DFT results

- Mg2Hg5Se2Te5 in R3m: PET-OMat-S (machine-learned potential) Voigt–Reuss–Hill shear modulus 14.24 GPa, isotropic Young's modulus in the Voigt–Reuss–Hill (VRH) scheme 37.61 GPa, elastic stiffness constant C11 58.78 GPa, elastic stiffness constant C12 24.81 GPa, elastic stiffness constant C13 22.31 GPa, elastic stiffness constant C33 57.97 GPa
- strontium lithium gold oxide Sr2LiAuO4 in P4/mmm: SevenNet-l3i5 (machine-learned potential) Voigt–Reuss–Hill shear modulus 43.58 GPa, isotropic Young's modulus in the Voigt–Reuss–Hill (VRH) scheme 110.2 GPa, νH 0.265, longitudinal acoustic velocity (polycrystalline average) 4.628 km/s, S-wave velocity of the polycrystalline material 2.617 km/s, Debye temperature derived from elastic moduli 355.7 K
- Mg7S2Se2Te3 in R3m: PET-OMat-S+D3(BJ) (machine-learned potential) Voigt–Reuss–Hill shear modulus 13.96 GPa, isotropic Young's modulus in the Voigt–Reuss–Hill (VRH) scheme 37.89 GPa, elastic stiffness constant C11 66.49 GPa, elastic stiffness constant C12 33.82 GPa, elastic stiffness constant C13 29.33 GPa, elastic stiffness constant C33 81.01 GPa
- PbFBr in P4/nmm: r2SCAN+rVV10 Voigt–Reuss–Hill shear modulus 20.25 GPa, isotropic Young's modulus in the Voigt–Reuss–Hill (VRH) scheme 53.38 GPa, energy per atom referenced to the Cmcm structure -86.17 meV atom⁻¹, νH 0.318
- strontium iridium oxide Sr6IrO in P-31m: SevenNet-l3i5 (machine-learned potential) Voigt–Reuss–Hill shear modulus 8.08 GPa, isotropic Young's modulus in the Voigt–Reuss–Hill (VRH) scheme 22.02 GPa, elastic stiffness constant C11 38.32 GPa, elastic stiffness constant C12 20.41 GPa, elastic stiffness constant C13 15.64 GPa, elastic stiffness constant C33 64.80 GPa
- BaO6Br2 in C2/c: r²SCAN Voigt–Reuss–Hill shear modulus 15.40 GPa, isotropic Young's modulus in the Voigt–Reuss–Hill (VRH) scheme 37.33 GPa, νH 0.212, longitudinal acoustic velocity (polycrystalline average) 3.249 km/s, S-wave velocity of the polycrystalline material 1.964 km/s
- TaCo2Al5 in I4/mmm: EAM (force field) (remark: doubtful: it relaxed to a cell whose proportions differ from the given one's by over 8%) Voigt–Reuss–Hill shear modulus 29.60 GPa, isotropic Young's modulus in the Voigt–Reuss–Hill (VRH) scheme 82.16 GPa, elastic stiffness constant C11 150.7 GPa, elastic stiffness constant C12 129.0 GPa, elastic stiffness constant C13 115.9 GPa, elastic stiffness constant C33 118.2 GPa
- Sc3BiSe2 in Immm: PET-OMAD-S (machine-learned potential) Voigt–Reuss–Hill shear modulus 39.00 GPa, isotropic Young's modulus in the Voigt–Reuss–Hill (VRH) scheme 99.79 GPa, νH 0.279, longitudinal acoustic velocity (polycrystalline average) 4.471 km/s, S-wave velocity of the polycrystalline material 2.474 km/s, Debye temperature derived from elastic moduli 293.8 K
- calcium cobalt carbide Ca3CoC4 in C2/m: SevenNet-0 (machine-learned potential) (remark: doubtful: it relaxed to a cell whose proportions differ from the given one's by over 8%) Voigt–Reuss–Hill shear modulus 24.50 GPa, isotropic Young's modulus in the Voigt–Reuss–Hill (VRH) scheme 65.10 GPa, νH 0.329, longitudinal acoustic velocity (polycrystalline average) 5.665 km/s, S-wave velocity of the polycrystalline material 2.863 km/s, Debye temperature derived from elastic moduli 381.0 K
- intermetallic W2CrMn in Fm-3m: r²SCAN (remark: doubtful) Voigt–Reuss–Hill shear modulus 132.7 GPa, isotropic Young's modulus in the Voigt–Reuss–Hill (VRH) scheme 347.6 GPa, elastic stiffness constant C11 494.9 GPa, νH 0.310, longitudinal acoustic velocity (polycrystalline average) 5.728 km/s, S-wave velocity of the polycrystalline material 3.006 km/s
- lead cadmium tin sulfide Pb3Cd2Sn3S8 in Cm: PET-OMAD-S (machine-learned potential) Voigt–Reuss–Hill shear modulus 22.70 GPa, isotropic Young's modulus in the Voigt–Reuss–Hill (VRH) scheme 60.61 GPa, νH 0.335, longitudinal acoustic velocity (polycrystalline average) 3.757 km/s, S-wave velocity of the polycrystalline material 1.870 km/s, Debye temperature derived from elastic moduli 218.6 K
- intermetallic Pt7Ni in Fm-3m: MACE-MPA-0 (machine-learned potential) Voigt–Reuss–Hill shear modulus 64.13 GPa, isotropic Young's modulus in the Voigt–Reuss–Hill (VRH) scheme 176.9 GPa, elastic stiffness constant C11 303.3 GPa, elastic stiffness constant C12 215.1 GPa, elastic stiffness constant C44 82.41 GPa, νH 0.379
- calcium nickel germanide CaNiGe2 in Cmcm: MACE-MPA-0 (machine-learned potential) Voigt–Reuss–Hill shear modulus 33.44 GPa, isotropic Young's modulus in the Voigt–Reuss–Hill (VRH) scheme 87.55 GPa, νH 0.309, longitudinal acoustic velocity (polycrystalline average) 4.737 km/s, S-wave velocity of the polycrystalline material 2.490 km/s, Debye temperature derived from elastic moduli 311.9 K
- Ti4GaC2Se in P-6m2: MACE-MPA-0 (machine-learned potential) Voigt–Reuss–Hill shear modulus 103.3 GPa, isotropic Young's modulus in the Voigt–Reuss–Hill (VRH) scheme 253.2 GPa, elastic stiffness constant C11 301.1 GPa, elastic stiffness constant C12 91.43 GPa, elastic stiffness constant C13 87.34 GPa, elastic stiffness constant C33 252.3 GPa
- strontium trisulfide in P-42_1m: MACE-MPA-0 (machine-learned potential) Voigt–Reuss–Hill shear modulus 7.84 GPa, isotropic Young's modulus in the Voigt–Reuss–Hill (VRH) scheme 21.68 GPa, elastic stiffness constant C11 49.90 GPa, elastic stiffness constant C12 46.50 GPa, elastic stiffness constant C13 14.04 GPa, elastic stiffness constant C33 40.82 GPa
- intermetallic Ta3Ag2 in I4/mmm: EAM (force field) (remark: doubtful: it relaxed to a cell whose proportions differ from the given one's by over 8%) Voigt–Reuss–Hill shear modulus 46.28 GPa, isotropic Young's modulus in the Voigt–Reuss–Hill (VRH) scheme 125.0 GPa, elastic stiffness constant C11 173.9 GPa, elastic stiffness constant C12 120.4 GPa, elastic stiffness constant C13 124.9 GPa, elastic stiffness constant C33 163.4 GPa